Computed values

* CsGaS2-mC16 (C2/c): r²SCAN+rVV10 theoretical E<sub>g</sub> (direct) 3.81 eV
* MgZn2As2 (Ibca): r2SCAN heat of formation -0.38 eV/atom
* AgCu<sub>2</sub>PSe<sub>4</sub> (No. 82): r2SCAN bulk elastic modulus 65 GPa
* Fe<sub>2</sub>Pt<sub>2</sub>O<sub>7</sub> (No. 2), gap: G0W0, wavelength: 589, thickness: 500: r²SCAN+U with independent particles and G0W0's gap, where absorption reaches 1 per μm (remark: by direct transitions alone, 0.27 eV above the indirect gap) photon energy at which the absorption coefficient reaches 1 μm⁻¹ 2.27 eV
* Sr<sub>2</sub>TiGeO<sub>6</sub> (No. 225): PBE0 volume per atom 11.3 Å3/atom
* NaBiSe2 (I41/amd): r²SCAN+rVV10 total magnetic moment per atom 0.00 μB/atom
* Cu<sub>2</sub>CdGeSe<sub>2</sub>S<sub>2</sub> (No. 5): r2SCAN calculated density 5.19 g/cc, energy relative to competing phases 12 meV per atom, cohesive energy 3.43 eV/atom
* FeNi3B2 (Fmm2), (130) surface: r2SCAN E<sub>vac</sub> − E<sub>F</sub> 5.02 eV
* AcC2 (I4/mmm): r2SCAN total magnetic moment per atom 0.00 μB/atom
* K2Be2Si3O9 (P21/c), (100) surface, another cut: r2SCAN γ<sub>surf</sub> 0.44 J/m²
* TiTaRu2 (Fm-3m), spin-orbit: if heavy: Eliashberg theory (on r²SCAN's linear response, with PBEsol's spin-orbit correction) T<sub>c</sub> (iso. Eliashberg, r2SCAN, incl. any SOC correction) 6.2 K, superconducting transition temperature from anisotropic Eliashberg theory in r2SCAN, including any correction for spin-orbit coupling 7.0 K, r2SCAN electron-phonon coupling constant λ including any spin-orbit correction 0.75, logarithmic moment ω<sub>log</sub> of the Eliashberg spectral function at the r2SCAN level, after any spin-orbit correction 17.1 meV, Sommerfeld coefficient γ (r2SCAN, SOC-corrected where applicable) 11.09 mJ/(mol K²), clean-limit λ<sub>L</sub> (r2SCAN, SOC-corrected where applicable) 56 nm
* (331)-oriented Pd<sub>2</sub>Al surface (No. 225): PBEsol E<sub>vac</sub> − E<sub>F</sub> 4.71 eV